DFT results

We ran r2SCAN+rVV10 on one Bi atom on free-standing graphene with a four-atom hole (one C and its three neighbours) whose 6 rim atoms each carry one H (at the transition state for passing through) and found that its distance from the sheet's mid-plane is 0.29 Å, its Bader charge of Bi is 0.79 e, its Hirshfeld moment of Bi is 0.70 μB, its net spin moment is 1 μB, its shortest Bi-C distance is 2.25 Å and its deformation energy of the sheet is 3.04 eV.
We ran r2SCAN+rVV10 on single Cu atom on freestanding pristine monolayer 1T-ZrS2 (where it lands) (remark: this method missed its lab check) and found that its distance from the sheet's mid-plane is 1.91 Å.
When one Zr atom on free-standing monolayer 1H-TaS2 with two S vacancies, one in each face and as close as they can be (where it lands) is calculated with rev-vdW-DF2 (remark: the same calculation in r2SCAN+rVV10 missed its lab check), the distance from the sheet's mid-plane is 2.24 Å.
When isolated Al atom on a suspended pristine 1H-MoS2 monolayer (at the transition state for passing through) is calculated with r2SCAN+rVV10, the distance from the sheet's mid-plane is 0.25 Å, the Bader charge of Al is 2.32 e, the Hirshfeld moment of Al is 0.06 μB, the net spin moment is 1 μB, the shortest Al-Mo distance is 2.27 Å and the shortest Al-S distance is 2.28 Å.
When single Au atom on suspended graphene with one C vacancy and N substituted at all 3 rim sites (where it lands) is calculated with r2SCAN+rVV10 (remark: this method missed its lab check), the distance from the sheet's mid-plane is 1.83 Å.
When single Hf atom on freestanding pristine monolayer 1T-HfS2 (at the transition state for passing through) is calculated with r2SCAN+rVV10, the distance from the sheet's mid-plane is 0.63 Å, the Bader charge of Hf is 1.76 e, the shortest Hf-S distance is 2.45 Å, the shortest Hf-Hf distance is 2.74 Å and the deformation energy of the sheet is 5.54 eV.
We ran r2SCAN+rVV10 on a single bromine atom on an unsupported h-BN monolayer missing one boron atom (at the transition state for passing through) and found that its distance from the sheet's mid-plane is 0.70 Å, its Bader charge of Br is 0.78 e, its magnetic moment in the PAW sphere of Br is 0.00 μB, its shortest distance from the guest Br to the sheet's N is 1.82 Å, its largest displacement of an atom of the sheet is 1.13 Å and its deformation energy of the sheet is 1.43 eV.
When one Ru atom on free-standing monolayer 1H-MoS2 with two S vacancies, one in each face and as close as they can be, at 4% biaxial tension (where it lands) is calculated with r2SCAN+rVV10 (remark: this method missed its lab check), the distance from the sheet's mid-plane is 1.22 Å.
When Re adatom on free-standing graphene with a hexavacancy (one six-membered ring missing) whose 6 rim atoms are replaced by O (where it lands) is calculated with r2SCAN+rVV10 (remark: this method missed its lab check), the distance from the sheet's mid-plane is 2.27 Å.
When isolated K atom on a suspended pristine 1H-MoSe2 monolayer (at the transition state for passing through) is calculated with r2SCAN+rVV10, the distance from the sheet's mid-plane is 0.01 Å, the Bader charge of K is 0.60 e, the Hirshfeld moment of K is 0.04 μB, the net spin moment is 1 μB, the shortest K-Mo distance is 2.35 Å and the shortest K-Se distance is 2.70 Å.
When one Zn atom adsorbed on freestanding graphene with an SW defect (where it lands) is calculated with r2SCAN+rVV10 (remark: this method missed its lab check), the distance from the sheet's mid-plane is 3.16 Å.
When lone W atom on a free-standing 1H-MoS2 sheet, one layer thick, with Re substituting for one Mo (at the transition state for passing through) is calculated with r2SCAN+rVV10, the distance from the sheet's mid-plane is 0.35 Å, the Bader charge of W is 1.34 e, the Hirshfeld moment of W is 0.03 μB, the net spin moment is 1 μB, the shortest W-S distance is 2.33 Å and the shortest W-Mo distance is 2.47 Å.
We ran r2SCAN+rVV10 on one Ni atom on free-standing monolayer h-BN with an isolated B vacancy, rim-substituted by 3 O atoms (at the transition state for passing through) (remark: an electronic state is unsure) and found that its distance from the sheet's mid-plane is 0.00 Å, its Bader charge of Ni is 0.40 e, its Hirshfeld moment of Ni is 0.00 μB, its net spin moment is 0 μB, its shortest Ni-O distance is 1.82 Å and its shortest Ni-B distance is 2.12 Å.
When one Ga atom on free-standing monolayer h-BN with a four-atom hole (one N and its three neighbours) whose 6 rim atoms each carry one H (at the transition state for passing through) is calculated with r2SCAN+rVV10, the distance from the sheet's mid-plane is 0.00 Å, the Bader charge of Ga is 0.07 e, the Hirshfeld moment of Ga is 0.62 μB, the net spin moment is 1 μB, the shortest Ga-H distance is 2.23 Å and the shortest Ga-N distance is 2.41 Å.
When one Ga atom on a free-standing trigonal-prismatic (1H) NbS2 monolayer lacking one S atom in the upper face and the S atom directly beneath it (at the transition state for passing through) is calculated with rev-vdW-DF2, the distance from the sheet's mid-plane is 0.40 Å, the Bader charge of Ga is -0.14 e, the Hirshfeld moment of Ga is 0.00 μB, the net spin moment is 0 μB, the shortest Ga-Nb distance is 2.52 Å and the deformation energy of the sheet is 1.91 eV.
When 1T-PtS2 monolayer, free-standing, with adjacent upper-face and lower-face S vacancies at minimum separation and one Ta atom (at its deepest site) is calculated with r2SCAN+rVV10 (remark: a lower state that displaces an atom of the sheet isn't counted), the distance from the sheet's mid-plane is 0.16 Å, the Bader charge of Ta is 2.02 e, the Hirshfeld moment of Ta is 0.01 μB, the net spin moment is 1 μB, the shortest Ta-Pt distance is 2.40 Å and the shortest Ta-S distance is 2.41 Å.
When isolated Li atom on a suspended pristine 1H-MoS2 monolayer (at the transition state for passing through) is calculated with r2SCAN+rVV10, the distance from the sheet's mid-plane is 0.00 Å, the Bader charge of Li is 0.80 e, the Hirshfeld moment of Li is 0.03 μB, the net spin moment is 1 μB, the shortest Li-Mo distance is 2.16 Å and the shortest Li-S distance is 2.33 Å.
When lone Cr atom on a free-standing 1H-MoS2 sheet, one layer thick, with Re substituting for one Mo (at the transition state for passing through) is calculated with r2SCAN+rVV10 (remark: the top is a crossing of two electronic states), the distance from the sheet's mid-plane is 0.05 Å, the Bader charge of Cr is 0.96 e, the Hirshfeld moment of Cr is 0.69 μB, the net spin moment is 1 μB, the shortest Cr-Re distance is 2.29 Å and the shortest Cr-Mo distance is 2.29 Å.
We ran r2SCAN+rVV10 on a single Cu adatom on free-standing graphene containing a reconstructed V2(555-777) divacancy (at the transition state for passing through) and found that its distance from the sheet's mid-plane is 0.04 Å, its Bader charge of Cu is 0.70 e, its Hirshfeld moment of Cu is 0.00 μB, its net spin moment is 0 μB, its shortest Cu-C distance is 1.84 Å and its deformation energy of the sheet is 6.48 eV.
We ran r2SCAN+rVV10 on one Na atom on free-standing pristine hexagonal bilayer SiO2 (where it lands) (remark: this method missed its lab check) and found that its distance from the sheet's mid-plane is 3.07 Å.
We ran r2SCAN+rVV10 on one Cd atom on a freestanding ML h-BN membrane with a double-vacancy (DV) defect (where it lands) (remark: this method missed its lab check) and found that its distance from the sheet's mid-plane is 0.46 Å.
When single Sn atom on freestanding monolayer 1H-TaS2 with a V_Ta defect (where it lands) is calculated with rev-vdW-DF2 (remark: the same calculation in r2SCAN+rVV10 missed its lab check), the distance from the sheet's mid-plane is 2.80 Å.
We ran r2SCAN+rVV10 on one Cs atom on free-standing pristine monolayer 1H-WSe2 (where it lands) (remark: this method missed its lab check) and found that its distance from the sheet's mid-plane is 4.58 Å.
When one C atom on free-standing graphene with a single C vacancy (where it lands) is calculated with r2SCAN+rVV10, the distance from the sheet's mid-plane is 0.00 Å, the magnetic moment in the PAW sphere of C is 0.00 μB, the shortest distance from the guest C to the sheet's C is 1.42 Å, the largest displacement of an atom of the sheet is 0.20 Å and the net spin moment is 0.00 μB.